Simulation summary

Task: estimate the scalar-relativistic r2SCAN result for the hydrogen–chromium neutral-atom pair in isolation (head-on approach along the lowest potential curve found, at the stated c.m. energy) (remark: not checked against measurements).
Answer: distance of closest approach (at 1000 eV) 0.1474 Å and distance of closest approach (at 3000 eV) 0.0715 Å

Q: What does LAK on r2SCAN geometries give for an O atom (bonded to 1 In, 1 Ga and 2 Zn at 1.84 to 2.17 Å) in a-InGaZnO₄ (cooling rate 270 K/ps) (quenched, defect-free, sample ID 2) (remark: such values missed their lab check; a learned potential made the glass)?
A: The quadrupole coupling C_Q of ¹⁷O is -2.27 MHz.